Computed values

compound	case	functional	remark	quadrupole coupling C_Q of ⁷¹Ga [MHz]
amorphous indium gallium zinc oxide with an atomic ratio of In:Ga:Zn = 1:3:2	Ga atom (bonded to 4 O at 1.84 to 1.87 Å), defect-free, quenched sample 1	r²SCAN with semicore states	such values missed their lab check; a learned potential made the glass; the sign means little, as η is near 1	-19.4
low-density amorphous InGaZnO4 (5.24 g/cm³)	Ga atom (bonded to 4 O at 1.81 to 1.87 Å), defect-free, quenched sample 7	HSE06 on r²SCAN geometries	such values missed their lab check; a learned potential made the glass	-17.8